Calculated properties

Compound & Symmetry & System & Method & Nearest-neighbor Sn-Zn distance (charge state 0) [Å] & Sn dopant offset from the lattice site at q = 0 [Å] & Nearest-neighbor Sn-Zn distance (charge state -1) [Å] & Sn dopant offset from the lattice site at q = -1 [Å] & Nearest-neighbor Sn-Zn distance (charge state -2) [Å] & Sn dopant offset from the lattice site at q = -2 [Å] \\
\hline
cubic ordered ZnSe0.25S0.75 & P-43m & S-site Sn, alloy with an ordered atomic arrangement & DD-RSH-CAM & 2.61 & 0.01 & 2.51 & 0.03 & 2.46 & 0.03 \\